Calculated properties

r²SCAN+rVV10 shifted to the HSE06 gap run on RaMn2As2 (I4/mmm) finished: computed absorption onset relative to the band gap = 0.27 eV, energy at which direct absorption first reaches 10 per micrometre = 2.02 eV, coefficient of direct absorption for 589 nm light = 16 per μm, limiting efficiency of a 0.5-micrometre-thick solar cell based on the direct absorption spectrum = 24.9 %
r²SCAN shifted to the HSE06 gap run on Ag3InF6 (P21/c) finished: computed absorption onset relative to the band gap = 0.63 eV, energy at which direct absorption first reaches 10 per micrometre = 5.94 eV, coefficient of direct absorption for 589 nm light = 0.00 per μm, limiting efficiency of a 0.5-micrometre-thick solar cell based on the direct absorption spectrum = 2.5 %
r²SCAN+rVV10 shifted to the HSE06 gap run on hexagonal CsRbNaAs (#186) finished: computed absorption onset relative to the band gap = 0.27 eV, energy at which direct absorption first reaches 10 per micrometre = 1.93 eV, coefficient of direct absorption for 589 nm light = 30 per μm, limiting efficiency of a 0.5-micrometre-thick solar cell based on the direct absorption spectrum = 21.6 %
r²SCAN shifted to the HSE06 gap run on orthorhombic NaCuTiS₃ (#62) finished: computed absorption onset relative to the band gap = 0.16 eV, energy at which direct absorption first reaches 10 per micrometre = 1.98 eV, coefficient of direct absorption for 589 nm light = 16 per μm, limiting efficiency of a 0.5-micrometre-thick solar cell based on the direct absorption spectrum = 25.6 %
r²SCAN+U shifted to the HSE06 gap run on monoclinic LaCeBr₅ (#11) finished: computed absorption onset relative to the band gap = 0.49 eV, energy at which direct absorption first reaches 10 per micrometre = 1.54 eV, coefficient of direct absorption for 589 nm light = 11 per μm, limiting efficiency of a 0.5-micrometre-thick solar cell based on the direct absorption spectrum = 18.0 %
r²SCAN shifted to the HSE06 gap+SOC run on FrSnSb (P63mc) finished: computed absorption onset relative to the band gap = 0.11 eV, energy at which direct absorption first reaches 10 per micrometre = 1.63 eV, coefficient of direct absorption for 589 nm light = 26 per μm, limiting efficiency of a 0.5-micrometre-thick solar cell based on the direct absorption spectrum = 3.4 %
r²SCAN+rVV10 shifted to the HSE06 gap run on monoclinic TlCa₂AcSe₄ (#10) finished: computed absorption onset relative to the band gap = 1.70 eV, energy at which direct absorption first reaches 10 per micrometre = 3.44 eV, coefficient of direct absorption for 589 nm light = 0.24 per μm, limiting efficiency of a 0.5-micrometre-thick solar cell based on the direct absorption spectrum = 4.0 %
r²SCAN shifted to the HSE06 gap run on triclinic PuRuF₆ (#2) finished: computed absorption onset relative to the band gap = 0.04 eV, energy at which direct absorption first reaches 10 per micrometre = 2.52 eV, coefficient of direct absorption for 589 nm light = 0.00 per μm, limiting efficiency of a 0.5-micrometre-thick solar cell based on the direct absorption spectrum = 10.7 %